Simulation summary

Sc2AlN3 (Immm, no. 71); PBEsol; calculated band gap: 0.38 eV
Na2Zn2PAs (P-6m2, no. 187); vdW-DF3-opt1; cell volume per atom: 20.4 A^3/atom
zinc-blende CoN, under 6 GPa pressure; vdW-DF (remark: without LO-TO splitting); highest optical phonon frequency at Γ: 594 cm-1
PdAg3 (Pm-3m, no. 221); vdW-DF3-opt2; cell volume per atom: 16.6 A^3/atom
AlPt2Zn2Ga2 (R-3m, no. 166), in the unit cell of MgPt2Zn2Ga2; r2SCAN; density of states N(E) averaged over approximately EF ± 0.2 eV: 0.308 states/eV per atom
LaZr2Ir2 (I4/mmm, no. 139), under 1 GPa pressure; mBEEF; density of states N(E) averaged over approximately EF ± 0.2 eV: 0.675 states/eV per atom
PbZn3TeS3 (Pm, no. 6); PBEsol; calculated band gap: 1.21 eV
W2RuNi (Pmm2, no. 25); PET-OMat-S (machine-learned potential) (remark: without LO-TO splitting); highest optical phonon frequency at Γ: 220 cm-1
Mg3GaO (Pm-3m); HSE06; cell volume per atom: 15.3 A^3/atom
La3Sn2Ga (P-3m1, no. 164); PBEsol; density of states N(E) averaged over approximately EF ± 0.2 eV: 0.908 states/eV per atom
CsCl-type PdAl; LDA (remark: without LO-TO splitting); highest optical phonon frequency at Γ: 242 cm-1
CaLaPb6 (Fm-3m, no. 225); LDA; density of states N(E) averaged over approximately EF ± 0.4 eV: 0.492 states/eV per atom; highest Γ-point phonon frequency of the simulation cell: 154.2 cm-1